Calculated properties

crystal & case & method & remark & mean in-plane stress (positive if tensile) [GPa] \\
\hline
Ca-substituted perovskite SrTiO$_{3}$ (4 Ca on Sr sites per 8 formula units) & one SQS realization, (111) film biaxially strained by +2%, symmetry P1 & LDA & not checked against measurements & 6.7 \\